LAK with a full core hole on r2SCAN geometries predicts that an O atom (neighbours Ga at 1.82 Å (which has 4 O), Zn at 1.97 Å (3 O), In at 2.09 Å (5 O); 2.41 Å from the defect) at an O vacancy (charge 0; the missing O was bonded to 1 In, 1 Ga and 1 Zn; nearest metals Zn at 1.7 Å, Ga at 1.7 Å, In at 2.5 Å, Ga at 2.6 Å and In at 2.9 Å) in am-InGaZnO4 (1 eV broadening applied, energy calibrant: measured ZnO peak) (remark: not checked against measurements; a learned potential made the glass; includes a lasting rearrangement of the glass) has an O K-edge XANES peak height (absolute cross section, peak 1 of 2) of 1.19 Mb and a X-ray absorption cross-section σ at the 2nd of 2 O K-edge peaks of 0.43 Mb.